Simulation summary

According to PBEsol, HfMn5O6 (space group P-6) (remark: not the ground state) has a crystal density of 7.000 g/cc, an average nearest-neighbor distance of 2.037 Å, a lattice parameter a of 5.111 Å, a lattice parameter c of 5.760 Å and an average distance from the Mn site to the atoms in its nearest-neighbour shell of 2.106 Å. At the LDA level, Mg3PAs (space group Pmm2) (+1.5% biaxial strain in the (010) plane) shows an E(ε) − E(0) of 3.367 meV atom⁻¹ and an average in-plane stress (σxx + σyy)/2 (tensile > 0) of 1.557 GPa. At the SCAN level, ilmenite-type MnSnO3 shows a calculated lowest direct bandgap of 0.692 eV. At the PBEsol level, Li2MgMn3O8 (space group R-3m) ([0001] axis strained uniaxially by +2.4%) shows a lattice parameter a of 5.685 Å, a lattice parameter c of 14.85 Å, a crystal density of 3.966 g/cc, an average nearest-neighbor distance of 1.912 Å, a shortest Mn–neighbor distance in the first coordination shell of 1.892 Å and a longest Mn bond length in the first coordination shell of 1.932 Å. At the MACE-MPA-0 (machine-learned potential) level, tiemannite (HgSe) (under biaxial strain of +4.5% in the (001) plane) shows a lowest Γ-point phonon frequency excluding acoustic modes (imaginary reported as negative) of 89.89 cm-1. According to LDA, CoPtCu6 (space group P-6m2) has a total magnetic moment per atom of 0.19 μB/atom. At the HSE06 level, ZrHfO4 (space group I-4m2) shows a calculated band gap Eg of 5.67 eV. According to SevenNet-l3i5 (machine-learned potential), LiReO4 (space group Fd-3m) has a lowest Γ-point phonon frequency excluding acoustic modes (imaginary reported as negative) of 60.81 cm-1. At the PBEsol level, Sn3Ge3N8 (space group Pm) (under biaxial strain of +0.75% in the (001) plane) shows a longest Sn bond length in the first coordination shell of 2.077 Å and a strain along the (001) plane normal of -0.608 %. At the PET-OMAD-S (machine-learned potential) level, ZrPtSi2 (space group Pmc21) (-2% uniaxial strain along [010]) shows a cell volume per atom of 16.2 Å3/atom. At the r2SCAN level, La2ScAlO6 (space group R-3) (+1% uniaxial strain along [1-100]) shows a conduction-band effective mass of 0.93 m_0. At the LDA level, AlB2P3 (space group Cmcm) (2 GPa) shows a cell volume per atom of 16.1 Å3/atom. At the PW91 level, KNaZn2F6 (space group Fm-3m) (uniaxially strained by +3% along [001], zero transverse strain) shows a conduction-band effective mass of 0.46 m_0. At the PBE level, Cu2PBr (space group R3m) shows an electronic density of states near the Fermi level (within about 0.2 eV) of 0.520 states/eV per atom and a mean magnitude of the group velocity on the Fermi surface of 4.269 10⁵ m/s. At the r2SCAN level, a freestanding sheet of BiSbSe3 (under an in-plane biaxial strain of +2%) (remark: doubtful) shows an E_vac − E_VBM of 5.97 eV. At the r2SCAN level, Ge2Sb2S5 (space group Cm) (under biaxial strain of -1% in the (001) plane) shows a cell volume per atom of 23.6 Å3/atom.